Computed values

Al<sub>2</sub>Ag<sub>3</sub>Au<sub>8</sub> [Cmmm], (010) surface, 14.9 Å film; HSE06 (remark: doubtful); density of states within about 0.2 eV of the Fermi level: 0.197 states/eV per atom
ordered In<sub>0.5</sub>Ga<sub>0.5</sub>Sb [C222], Si at the In position (Si<sub>In</sub>), 1 in 8; r2SCAN; substitution energy: 1.06 eV
NbYAsO [P4/nmm], (100) surface, 3.9 Å film; HISS; calculated band gap: 0.00 eV
WMoSeTe3, neutral Mo-on-W antisite in a sheet, 36-atom cell, from the pure elements; PBEsol; defect formation energy: -0.53 eV
NaBGeO<sub>4</sub> [I-4], (100) surface, 12.1 Å film; PBEsol; ionization energy: 6.48 eV
Pt<sub>3</sub>Ti<sub>2</sub> [Cmcm], (010) surface, 9.5 Å film; PBEsol; density of states within about 0.2 eV of the Fermi level: 0.764 states/eV per atom
RhZrMg<sub>2</sub> [C2/m], neutral vacancy on the Zr sublattice (V<sub>Zr</sub>), 32-atom cell, from the pure elements; r2SCAN; defect formation energy: 2.26 eV
IrFe<sub>7</sub> [I4/mmm], neutral vacancy on the Ir sublattice (V<sub>Ir</sub>), 32-atom cell; vdW-DF-cx; density of states within about 0.4 eV of the Fermi level: 0.944 states/eV per atom; spin polarisation near the Fermi level: 2.57 %; net spin moment of the cell: 71.89 μB; largest spin moment on one atom: 2.610 μB
ordered Cd<sub>0.5</sub>Zn<sub>0.5</sub>S<sub>0.75</sub>Se<sub>0.25</sub> [Amm2]; r2SCAN+SOC; calculated widest gap near the Fermi level: 1.506 eV; calculated gap between filled and empty levels: 1.506 eV
InBi<sub>2</sub>S<sub>4</sub>I [C2/m]; LDA; mean electron mass: 0.36 m_e
PtSi, (101) film, about 8 Å thick, with Pd for the outermost Pt; r2SCAN; work function: 4.54 eV
RbSbF<sub>3</sub>Br [P-1]; r2SCAN; energy of formation: -2.40 eV/atom
ordered Cd<sub>0.25</sub>Zn<sub>0.75</sub>O [P2<sub>1</sub>]; r2SCAN; lattice constant a: 5.731 Å; lattice constant b: 5.523 Å; lattice constant c: 6.718 Å
Ca<sub>2</sub>PN<sub>3</sub> [Cmce], (001) surface, 16.8 Å film; r2SCAN+D3(BJ); ionization energy: 4.27 eV
MoNbSi [Pnma], (001) surface, 4.0 Å film; PET-MAD-S 1.6 (machine-learned potential); surface energy: 2.62 J/m2
Ta4VC5 [I4/mmm], P substituting for C (next to 6 Ta), 1 in 25; r2SCAN (remark: doubtful: the cells may differ in a second way, such as a distortion that only some of them made, so their differences needn't come from the stated change); density of states within about 0.4 eV of the Fermi level: 0.386 states/eV per atom